DFT results

r2SCAN+U predicts that CuRuO$_2$ [P2$_1$/m] has a net magnetization of 0.00 Bohr magnetons per atom.